| crystal | case | theory | result |
|---|---|---|---|
| gaseous Te(SiMe3)Cl | name: chloro(trimethylsilyl)tellurium | ωB97X-D3(BJ) | tellurium–silicon distance 2.493 Å; tellurium–chlorine distance 2.345 Å; ∠Cl–Te–Si 92 degrees |
| gaseous Te(SiMe3)2⁺ | doublet, cation of: bis(trimethylsilyl)tellurium | ωB97X-D3(BJ) | Te(center)–Si(ligand) distance 2.569 Å; Si-Te-Si bond angle 102 degrees |